Calculated properties

- Ta3Mo [Immm]: TASK density of electronic states g(E) within roughly 0.2 eV on either side of the Fermi level 0.821 states/eV per atom, mean carrier speed at the Fermi energy 5.221 10⁵ m/s
- Ti₂Te₃ [C2/m], (100) surface plane, 18.0-Å-thick slab: DFT (r2SCAN) density of electronic states g(E) within roughly 0.2 eV on either side of the Fermi level 0.678 states/eV per atom
- TiMoSe₄ [Cm], sheet, thickness 1 layer: r²SCAN+D3(BJ) density of electronic states g(E) within roughly 0.2 eV on either side of the Fermi level 0.534 states/eV per atom
- Sc₂HfNiCu₂Al₃ [Amm2], (010) surface plane, 17.9-Å-thick slab: DFT (r2SCAN) density of electronic states g(E) within roughly 0.2 eV on either side of the Fermi level 0.546 states/eV per atom
- RbNdO₂ [R3̄m]: DFT (PBEsol) density of electronic states g(E) within roughly 0.2 eV on either side of the Fermi level 1.137 states/eV per atom, mean carrier speed at the Fermi energy 0.855 10⁵ m/s, spin polarization ratio near the Fermi energy 100 %, max. atomic spin moment ms 2.840 μ_B
- Fe₂Te [P3̄m1]: HSE06+D3(BJ) density of electronic states g(E) within roughly 0.2 eV on either side of the Fermi level 0.311 states/eV per atom, spin polarization ratio near the Fermi energy -35.90 %, max. atomic spin moment ms 3.044 μ_B
- VRh [P2/m], (001) surface, 19.5 Å film: DFT (PBEsol) density of electronic states g(E) within roughly 0.2 eV on either side of the Fermi level 0.915 states/eV per atom
- VMo₂B₂ [P4/mbm], (101) surface plane, 9.6-Å-thick slab: MS-B86bl density of electronic states g(E) within roughly 0.2 eV on either side of the Fermi level 0.516 states/eV per atom